Simulation summary

Q: What does PET-OMAD-S (machine-learned potential) give for ordered Ga0.75Al0.25Sb (R3m)?
A: The ΔHf is -0.12 eV/atom.

Task: estimate the r2SCAN result for ordered Ta1.5Nb1.5Ge (R32) (remark: doubtful: it includes the strain energy of another functional's geometry).
Answer: ΔHf -0.23 eV/atom

Task: estimate the PBEsol+D3 result for Ga2Al2N3P (Pm) (remark: doubtful: it includes the strain energy of another functional's geometry).
Answer: ΔHf -0.68 eV/atom

Q: What does LDA give for ordered SnS0.875Se0.125 (Fmm2) (remark: doubtful: it includes the strain energy of another functional's geometry)?
A: The ΔHf is -0.52 eV/atom.

Q: What does PBE+U give for Ag2CrSnO5 (P1)?
A: The ΔHf is -1.29 eV/atom.

Q: What does rSCAN give for HfTaC2 (C2/m) (atomic ordering with C2/m symmetry) (remark: doubtful: it includes the strain energy of another functional's geometry)?
A: The ΔHf is -0.98 eV/atom.

Task: estimate the LDA result for ordered Ge0.5Sn0.5S2 (I-4) (remark: doubtful: it relaxed to a cell whose proportions differ from the given one's by over 8%).
Answer: ΔHf -0.40 eV/atom

Task: estimate the PBEsol+D3 result for SeS (P1) (P1 ordering, 67% unlike pairs).
Answer: ΔHf -0.05 eV/atom

Task: estimate the LDA result for ordered Ge1.5Si1.5P4 (C2) (remark: doubtful: it includes the strain energy of another functional's geometry).
Answer: ΔHf 0.12 eV/atom

Task: estimate the r2SCAN result for rock salt GeS.
Answer: ΔHf -0.15 eV/atom
In the lab, GeS (Pnma) shows a formation enthalpy of -69 kJ/mol (298 K).

Task: estimate the LDA result for δ-WN (remark: doubtful: it includes the strain energy of another functional's geometry).
Answer: ΔHf -0.52 eV/atom
Experiment gives it a formation enthalpy of -24.5 kJ/mol (δ, WC-type, 298 K).

Q: What does rev-vdW-DF2 give for ordered W0.25Mo0.75Te2 (Pmm2)?
A: The ΔHf is -0.21 eV/atom.

Task: estimate the PBE result for ordered Sn0.5Si0.5O2 (C2).
Answer: ΔHf -2.04 eV/atom

Task: estimate the PBE result for ordered GaP0.5As0.5 (Pm) (Pm ordering, 44% unlike pairs).
Answer: ΔHf -0.37 eV/atom

Q: What does PBEsol give for ordered In0.5Al0.5Sb (P3m1)?
A: The ΔHf is -0.07 eV/atom.

Task: estimate the PBE result for MgPbZnS3 (Imm2).
Answer: ΔHf -0.74 eV/atom

Task: estimate the r2SCAN result for CoSi (Pmmn) (remark: doubtful: it includes the strain energy of another functional's geometry).
Answer: ΔHf -0.29 eV/atom
Experimentally, CoSi (P213) has a formation enthalpy of -100 kJ/mol (298 K).

Task: estimate the PBEsol+D3(BJ) result for AgPb2Sn2 (Ccc2) (remark: doubtful: it includes the strain energy of another functional's geometry).
Answer: ΔHf 0.05 eV/atom

Q: What does PBE give for ordered Ga0.2Al0.8N (R3m)?
A: The ΔHf is -1.18 eV/atom.

Q: What does PBEsol give for HfWN (Cm)?
A: The ΔHf is -0.90 eV/atom.

Task: estimate the PBE result for Ta2Ag (Cmmm).
Answer: ΔHf 0.30 eV/atom

Q: What does PBE+D3(BJ) give for SnTiNb2S8 (P3m1)?
A: The ΔHf is -1.03 eV/atom.

Q: What does PBE+U give for CsCrF5 (Pmc2_1)?
A: The ΔHf is -2.91 eV/atom.

Q: What does PET-OMat-S (machine-learned potential) give for CoCu (Fd-3m)?
A: The ΔHf is 0.13 eV/atom.